DFT results

orthorhombic GeRuS in Pmn21
functional: DFT-r2SCAN
vibrational Helmholtz free energy at 50 K: 46 meV/atom
vibrational Helmholtz free energy at 100 K: 44 meV/atom
vibrational Helmholtz free energy at 200 K: 33 meV/atom
vibrational Helmholtz free energy at 298 K: 12 meV/atom
vibrational Helmholtz free energy at 600 K: -93 meV/atom
vibrational Helmholtz free energy at 1000 K: -289 meV/atom

RuSn2 in I4/mcm
functional: DFT-r2SCAN
ħω_p,a: 5.9 eV
c-axis plasma frequency: 4.7 eV

monoclinic potassium titanium sulfide K2TiS3 in C2/c
functional: r2SCAN+rVV10
mean atomic volume: 25.9 Å3/atom

tetragonal intermetallic Hf2RhAu3 in P4mm
functional: PBEsol + spin-orbit coupling
unscreened plasma energy ħω_pl: 3.2 eV
root-mean-square Fermi velocity: 0.39 ×10⁶ m/s
N(EF) for both spins: 0.46 per eV per atom
electron-phonon coupling strength: 0.50
electron-phonon coupling parameter for transport: 0.48
energy below which phonons contribute 50% of the transport coupling constant λtr: 8.7 meV

AgMg2GaTe4 in I-42m, at 300 K
functional: r2SCAN+rVV10
κL along a in a single 100 nm grain: 1.5 W m⁻¹ K⁻¹
b-axis lattice thermal conductivity of a single 100 nm grain: 1.5 W m⁻¹ K⁻¹
intragranular κ_lat along the c axis (grain size 100 nm): 1.3 W m⁻¹ K⁻¹

triclinic FeSn(BO3)2 in P-1
functional: r2SCAN+U
magnetization M: 0.00 μ_B/atom

orthorhombic molybdenum chromium silicide MoCr2Si6 in C222
functional: r2SCAN + spin-orbit coupling
remark: The undoped crystal's own electrons and holes change the coefficient by 10 μV/K or more up to 10¹⁹ per cm³ at 600 K and up to 10²⁰ at 900 K, and the second set's often at heavier doping and lower temperature too. Those values hang on the gap, and on giving electrons and holes the same relaxation time. HSE06 gives these bands a gap of 1.10 eV
ratio of electrical conductivity to relaxation time at 300 K without doping: 0.00074 ×10¹⁸ per Ω m s
ratio of electrical conductivity to relaxation time at 600 K without doping: 0.14 ×10¹⁸ per Ω m s
ratio of electrical conductivity to relaxation time at 900 K without doping: 1.0 ×10¹⁸ per Ω m s

TiAs2O7 in C2/c, at 600 K
functional: DFT-r2SCAN
κL: 3.4 W m⁻¹ K⁻¹
monoisotopic lattice thermal conductivity: 3.4 W m⁻¹ K⁻¹
lattice thermal conductivity κL for 100 nm grains: 2.8 W m⁻¹ K⁻¹
lattice contribution to the thermal diffusivity: 1.1 mm²/s
volumetric heat capacity at constant volume: 2.94 MJ/(m³ K)
heat-capacity-weighted phonon–phonon linewidth in per cent of frequency: 3.8

orthorhombic potassium tantalum sulfide K3TaS4 in Pnma
functional: DFT-HSE06
electronic contribution to the dielectric constant: 3.49
refraction index: 1.87
birefringence: 0.028
below-bandgap Fresnel reflectance: 0.091
electronic contribution to the polarizability: 24.8 Å³ per formula unit

orthorhombic intermetallic La2Ir2Cu in Immm
functional: DFT-r2SCAN
electrical resistivity along the a axis at 300 K: 29 μΩ cm
electrical resistivity along the b axis at 300 K: 62 μΩ cm
ρ (I ∥ c) at 300 K: 50 μΩ cm

triclinic sodium manganese pyrophosphate in P-1
functional: r2SCAN+U
phonon cutoff frequency: 1238 1/cm
highest Γ-point LO phonon wavenumber: 1238 1/cm
mean vibrational frequency: 439 1/cm
θD (from mean phonon frequency): 842 K
widest gap in the phonon density of states: 212 1/cm
zero-point energy: 81.6 meV/atom

trigonal magnesium zinc oxide MgZnO2 in P3m1, holes
functional: r2SCAN + spin-orbit coupling
maximum PF/τ at 300 K: 19 ×10¹⁰ W/(m K² s)
maximum PF/τ at 600 K: 39 ×10¹⁰ W/(m K² s)
maximum PF/τ at 900 K: 55 ×10¹⁰ W/(m K² s)